Calculated properties

Calculations on PdPt3Al4 (space group R3) with r²SCAN yield a ρλ along the worst axis of 35.4 ×10⁻¹⁶ Ω m². Calculations on Pd6Al2P (space group P-62m) with r²SCAN yield a ρλ along the worst axis of 20.3 ×10⁻¹⁶ Ω m². Calculations on orthorhombic Ba3Au3In8 (space group Immm, orthorhombic) with r²SCAN yield a ρλ along the worst axis of 30.7 ×10⁻¹⁶ Ω m². Calculations on tetragonal Ca2MnIr3Ge4 (space group P-4m2, tetragonal) with r²SCAN yield a ρλ along the worst axis of 50.2 ×10⁻¹⁶ Ω m². Calculations on Y7Pd2S2 (space group Imm2) with r²SCAN yield a ρλ along the worst axis of 91.1 ×10⁻¹⁶ Ω m² and a current spin polarisation P of 14 %. With r²SCAN, we obtain for orthorhombic MgCuAl3 (space group Pnma, orthorhombic) a ρλ along the worst axis of 24.3 ×10⁻¹⁶ Ω m². Calculations on monoclinic Y2W2Si2C (space group C2/m, monoclinic) with r²SCAN yield a ρλ along the worst axis of 40.0 ×10⁻¹⁶ Ω m². With r²SCAN, we obtain for tetragonal Ti2Co5GaB2 (space group P4/mbm, tetragonal) a ρλ along the worst axis of 42.6 ×10⁻¹⁶ Ω m² and a current spin polarisation P of 64 %.